Calculations on a Ga atom (bonded to 4 O; 3.03 Å from the defect) at interstitial H (charge -1; as H on metal; nearest metals In at 1.8 Å, Zn at 2.0 Å, Ga at 2.9 Å, Ga at 3.0 Å and Ga at 3.2 Å) in InGaZnO4 in the amorphous phase with r²SCAN (remark: not checked against measurements; a learned potential made the glass; usually not the lowest form at this charge; includes a lasting rearrangement of the glass; without the cell's charged background, about 0.2 eV higher per unit of positive charge; with the core hole its sign may differ) yield a Ga 1s binding energy shift in the initial-state approximation, relative to the Ga mean in the pristine film of -0.38 eV and an initial-state Ga 1s core-level binding energy shift relative to the same atom in the defect-free structure of -0.06 eV.